Simulation summary

We ran DFT (r2SCAN) on the La6BO6N3(100) surface in Cmcm (top layer La6BO6N3, then La6BO6N3, from the bulk band edges) and found that its ionization energy is 3.15 eV.
We ran r2SCAN with HSE06 band edges on a N vacancy defect in Mg2TaN3 in C2/m (site 8j at 0.25 0.17 0.27) (remark: further charges may be stable) and found that its unpaired electrons (charge +3) is 0.00, its unpaired electrons (charge +2) is 1 and its unpaired electrons (charge +1) is 0.00.
We ran r2SCAN+rVV10 on CuSbS2 in Pnma and found that its layer thickness between outermost nuclei is 5.25 Å, its layer spacing in the crystal is 7.20 Å and its shortest contact between layers is 3.14 Å.
We ran r2SCAN with HSE06 band edges on a Hf vacancy defect in HfNb3O6 in R-3 (in the growth that favours it most) and found that its formation energy with Fermi level at valence band top (charge -4) is 8.45 eV.
We ran DFT (r2SCAN) on Ba2Sn3O8 in C2/m and found that its nearest neighbours (Sn–O) is 2.05 Å and its nearest neighbours (Ba–O) is 2.57 Å.
When F on the O site in ε-MoO3 (site 2e at 0.6 0.25 0.18) is calculated with DD-RSH-CAM, the emission width at 300 K (hole capture at charge 0) is 0.64 eV.
We ran hybrid DFT (HSE06) on In on Si's site in beta-MoSi2 in P6222 and found that its transition level above valence band (0/-1) is 0.00 eV and its transition level below conduction band (0/-1) is 0.54 eV.
We ran DFT (r2SCAN) on V migration by the interstitial mechanism in GeO2 in P42/mnm (rutile, charge +3, unpaired electrons: 2) and found that its migration barrier (along [0 0 1]) is 0.73 eV and its upper bound on the migration barrier (in all three dimensions) is 0.92 eV.